Calculated properties

HfPdP [P-62m], on the lattice of HfPdAs | AM05 | DOS near EF (about ±0.2 eV) 0.579 states/eV per atom
Li7Sn [P-1] | HSE06 | DOS near EF (about ±0.2 eV) 0.245 states/eV per atom
YZnPTe [R-3m] | rev-vdW-DF2 | DOS near EF (about ±0.2 eV) 0.091 states/eV per atom
Sc2PdGa2 [P4/mbm] | HISS | DOS near EF (about ±0.2 eV) 0.459 states/eV per atom | Voigt–Reuss–Hill shear modulus 56.68 GPa | Young's modulus E in the Hill approximation 143.9 GPa | elastic stiffness constant C11 159.8 GPa | elastic stiffness constant C12 113.3 GPa | elastic stiffness constant C13 60.77 GPa
Pd2Ni3GeSi3 [Amm2] | WC (remark: doubtful) | DOS near EF (about ±0.2 eV) 0.335 states/eV per atom
Mn2Ge [P6_3/mmc], +2.25% biaxial strain in the (0001) plane | WC | DOS near EF (about ±0.2 eV) 0.940 states/eV per atom | spin polarization near the Fermi level -13.36 % | largest atomic spin magnetic moment 2.258 Bohr magnetons | spin-orbit-induced magnetic anisotropy energy (positive for an easy axis) 0.182 meV per atom | MCA energy density (+ easy axis, − easy plane) 2.288 MJ/m³ | local orbital moment on the most magnetic species 0.044 Bohr magnetons
Ni3Sb [I4/mmm] | PBEsol | DOS near EF (about ±0.2 eV) 0.750 states/eV per atom | average band velocity magnitude at EF 3.912 10⁵ m/s | Voigt–Reuss–Hill shear modulus 59.79 GPa | Young's modulus E in the Hill approximation 162.7 GPa | elastic stiffness constant C11 263.4 GPa | elastic stiffness constant C12 147.9 GPa
TaMoS2Se2, free-standing 2D crystal, +2% uniaxial strain along a shortest lattice vector | r2SCAN | DOS near EF (about ±0.2 eV) 0.427 states/eV per atom | E(ε) − E(0) 4.323 meV per atom | uniaxial stress (tension positive) 2.102 N/m